1. AgIn₂ (space group Cmmm): r²SCAN plasma frequency 8.31 eV, rms Fermi velocity 13.1 ×10⁵ m/s, resistivity times mean free path 9.74 ×10⁻¹⁶ Ω m², lowest plasma frequency 7.51 eV, highest plasma frequency 9.44 eV, resistivity times mean free path along best axis 8.00 ×10⁻¹⁶ Ω m²
2. ScHf₂Ni₂ (space group P4/mbm): r²SCAN unscreened plasma energy of free electrons 2.70 eV, lowest plasmon 14.78 eV, plasmonic quality −ε1/ε2 at 633 nm 0.37, sunlight absorbed by an opaque piece 40 %, daylight through a 10 nm film 28 %, width of hyperbolic range 0.00 eV
3. ordered Cs₀.₈Rb₀.₂I (space group Immm): HSE computed least direct gap 4.95 eV, computed band gap with spin-orbit coupling 4.61 eV, computed least direct gap with spin-orbit coupling 4.61 eV
4. Sn₃IrS₈ (space group C2/m): r2SCAN+rVV10 elastic constant (C44) 13.4 GPa, elastic constant (C55) 13.8 GPa, elastic constant (C66) 56.2 GPa, elastic constant (C15) -4.8 GPa, elastic constant (C25) 5.5 GPa, elastic constant (C35) -1.7 GPa
5. ScMg₄In₅ (space group P4/mmm): r²SCAN formation energy -0.21 eV/atom
6. RaGa₂ (space group P6/mmm): r²SCAN states at Fermi level with spin-orbit coupling 0.54 per eV per atom
7. nickel hydrogencyanamide (NiC₂N₄H₂) (space group Pnnm): r²SCAN mean electron effective mass 3.30 m_e
8. Fe2Te4O11 (space group P21/c): r2SCAN+U distance to the next valence band of its spin 0.00 eV
9. Zr₃Ir₂CuAl₃ (space group P-62m): r²SCAN unscreened plasma energy of free electrons 3.56 eV, least unscreened plasma energy over polarisations 1.51 eV, lowest plasmon 16.64 eV, sunlight absorbed by an opaque piece 41 %, daylight through a 10 nm film 18 %, width of hyperbolic range 0.35 eV
10. TiRuO₄ (space group Cmmm): r²SCAN interband onset 0.41 eV, sunlight absorbed by an opaque piece 68 %, daylight through a 10 nm film 69 %, width of hyperbolic range 0.00 eV, mean interband ε2 from 800 to 2500 nm 4.3
11. Li₈Sb₂Po (space group Immm): r²SCAN distance to the next valence band 0.00 eV
12. Ta₂VCr₃ (space group R-3m): r²SCAN states at the Fermi level per eV per atom of its element (Ta 5d) 0.32, states at the Fermi level per eV per atom of its element (V 3d) 0.57, states at the Fermi level per eV per atom of its element (Cr 3d) 0.61
13. Y4Mg3Mn2 (space group P2/m): r²SCAN states at the Fermi level per eV per atom of its element (Y 4d) 1.13, states at the Fermi level per eV per atom of its element (Mn 3d) 0.39
14. MnNi₅Al₄ (space group P4/mmm): r²SCAN field gradient Vzz (Mn) 0.84 ×10²¹ V/m², field gradient's asymmetry (Mn) 0.00, quadrupole coupling size (Mn) 6.69 MHz, highest NQR line (Mn) 2.01 MHz
15. PbSnTe₂ (space group R3m): r2SCAN+rVV10 elastic constant (C11) 55.6 GPa, elastic constant (C12) 23.2 GPa, elastic constant (C13) 17.7 GPa, elastic constant (C33) 38.9 GPa, elastic constant (C44) 14.9 GPa, elastic constant (C14) -5.6 GPa
16. KLiPbCl₆ (space group P312): r2SCAN+rVV10 computed band gap 2.02 eV